monoclinic HfO₂ in P2₁/c, no. 14, S substituting for O (S_O), Wyckoff position 4e, coordinated by 3 Hf and 1 O at an average distance of 2.19 Å
functional: r2SCAN with HSE06 band edges
zero phonon line (electron capture at charge +2): 3.40 eV
relaxation energy (electron capture at charge +2): 2.18 eV
mean phonon energy (electron capture at charge +2): 50 meV
lower bound on the Huang Rhys factor (electron capture at charge +2): 44.0
classical barrier to nonradiative capture (electron capture at charge +2): 0.17 eV
emission width at 300 K (electron capture at charge +2): 0.90 eV

Dy₂O₃ in Ia-3, no. 206, Cl substituting for O (Cl_O)
functional: DD-RSH-CAM
remark: a lower state may be missing; this method missed its lab check on levels
zero phonon line (hole capture at charge 0): 5.70 eV
relaxation energy (hole capture at charge 0): 1.13 eV
mean phonon energy (hole capture at charge 0): 50 meV
lower bound on the Huang Rhys factor (hole capture at charge 0): 22.8
classical barrier to nonradiative capture (hole capture at charge 0): 4.59 eV
emission peak if radiative (hole capture at charge 0): 4.56 eV

2H-MoS2 in P63/mmc, Ge on S's site
functional: DD-RSH-CAM
zero phonon line (hole capture at charge -2): 0.96 eV
relaxation energy (hole capture at charge -2): 0.10 eV
mean phonon energy (hole capture at charge -2): 25 meV
lower bound on the Huang Rhys factor (hole capture at charge -2): 4.0
classical barrier to nonradiative capture (hole capture at charge -2): 1.87 eV
emission peak if radiative (hole capture at charge -2): 0.86 eV

2H-WSe₂ in P6₃/mmc, no. 194, interstitial Au atom (Auᵢ)
functional: HSE06
remark: a lower state may be missing; a charge may not be stable; this method missed its lab check on levels
zero phonon line (hole capture at charge 0): 1.21 eV
relaxation energy (hole capture at charge 0): 0.20 eV
emission peak if radiative (hole capture at charge 0): 1.01 eV
emission width at 300 K (hole capture at charge 0): 0.24 eV

ZrO2 in P42/nmc, Na on Zr's site
functional: HSE06
zero phonon line (electron capture at charge +3): 4.71 eV
relaxation energy (electron capture at charge +3): 1.49 eV
mean phonon energy (electron capture at charge +3): 77 meV
lower bound on the Huang Rhys factor (electron capture at charge +3): 19.4
classical barrier to nonradiative capture (electron capture at charge +3): 1.75 eV
emission peak if radiative (electron capture at charge +3): 3.22 eV

c-BN, Fe substituting for B (Fe_B)
functional: HSE06
remark: this method missed its lab check on levels
zero phonon line (hole capture at charge -1): 3.23 eV
relaxation energy (hole capture at charge -1): 0.39 eV
mean phonon energy (hole capture at charge -1): 145 meV
lower bound on the Huang Rhys factor (hole capture at charge -1): 2.7
classical barrier to nonradiative capture (hole capture at charge -1): 5.17 eV
emission peak if radiative (hole capture at charge -1): 2.84 eV

rutile (TiO₂), Sn substituting for Ti (Sn_Ti)
functional: DD-RSH-CAM
remark: not converged with the cell's size
zero phonon line (electron capture at charge +1): 3.38 eV
relaxation energy (electron capture at charge +1): 1.35 eV
mean phonon energy (electron capture at charge +1): 57 meV
lower bound on the Huang Rhys factor (electron capture at charge +1): 23.6
classical barrier to nonradiative capture (electron capture at charge +1): 0.76 eV
emission peak if radiative (electron capture at charge +1): 2.03 eV

YAl3N4 in Cm, Cu on Y's site, an ordered alloy
functional: DD-RSH-CAM
remark: this method missed its lab check on levels
zero phonon line (electron capture at charge 0): 2.63 eV
relaxation energy (electron capture at charge 0): 0.74 eV
mean phonon energy (electron capture at charge 0): 69 meV
lower bound on the Huang Rhys factor (electron capture at charge 0): 10.7
classical barrier to nonradiative capture (electron capture at charge 0): 1.21 eV
emission peak if radiative (electron capture at charge 0): 1.89 eV

4H-SiC in P6₃mc, no. 186, W substituting for C (W_C), Wyckoff 2b site, 4-fold coordinated by Si, mean neighbour distance 1.88 Å
functional: HSE06
zero phonon line (hole capture at charge 0): 1.75 eV
relaxation energy (hole capture at charge 0): 0.24 eV
mean phonon energy (hole capture at charge 0): 88 meV
lower bound on the Huang Rhys factor (hole capture at charge 0): 2.7
classical barrier to nonradiative capture (hole capture at charge 0): 2.40 eV
emission peak if radiative (hole capture at charge 0): 1.51 eV

tausonite (SrTiO₃), interstitial Mo atom (Moᵢ)
functional: HSE06
remark: a lower state may be missing; an unsure finite-size correction; this method missed its lab check on levels
zero phonon line (electron capture at charge +6): 1.76 eV
relaxation energy (electron capture at charge +6): 1.31 eV
mean phonon energy (electron capture at charge +6): 77 meV
lower bound on the Huang Rhys factor (electron capture at charge +6): 17.1
classical barrier to nonradiative capture (electron capture at charge +6): 0.04 eV

ordered Hf₀.₅Zr₀.₅O₂ in P2₁, no. 4, interstitial N atom (Nᵢ), ordered phase of the alloy
functional: HSE06
remark: a lower state may be missing; this method missed its lab check on levels
zero phonon line (hole capture at charge -1): 2.89 eV
relaxation energy (hole capture at charge -1): 1.27 eV
emission peak if radiative (hole capture at charge -1): 1.62 eV
emission width at 300 K (hole capture at charge -1): 0.78 eV

normal spinel MgAl₂O₄, As substituting for O (As_O)
functional: DD-RSH-CAM
remark: this method missed its lab check on levels
zero phonon line (hole capture at charge -1): 5.61 eV
relaxation energy (hole capture at charge -1): 1.21 eV
mean phonon energy (hole capture at charge -1): 78 meV
lower bound on the Huang Rhys factor (hole capture at charge -1): 15.5
classical barrier to nonradiative capture (hole capture at charge -1): 3.98 eV
emission peak if radiative (hole capture at charge -1): 4.39 eV

GeSi3 in P-4m2, F on Ge's site, an ordered alloy
functional: DD-RSH-CAM
remark: this method missed its lab check on levels
zero phonon line (electron capture at charge +1): 0.62 eV

alpha-GeTe in R3m, Fe on Ge's site
functional: r2SCAN+rVV10 with HSE06 band edges
remark: this method missed its lab check on levels
zero phonon line (hole capture at charge -1): 0.49 eV
relaxation energy (hole capture at charge -1): 0.05 eV
emission width at 300 K (hole capture at charge -1): 0.12 eV

diamond-cubic Ge in Fd-3m, no. 227, substitutional Se (Se_Ge)
functional: DD-RSH-CAM
remark: an unsure finite-size correction; this method missed its lab check on levels
zero phonon line (hole capture at charge 0): 0.50 eV

sinoite (Si₂ON₂), Zn substituting for Si (Zn_Si)
functional: HSE06
zero phonon line (electron capture at charge -1): 4.70 eV
relaxation energy (electron capture at charge -1): 1.01 eV
mean phonon energy (electron capture at charge -1): 98 meV
lower bound on the Huang Rhys factor (electron capture at charge -1): 10.4
classical barrier to nonradiative capture (electron capture at charge -1): 3.36 eV
emission peak if radiative (electron capture at charge -1): 3.69 eV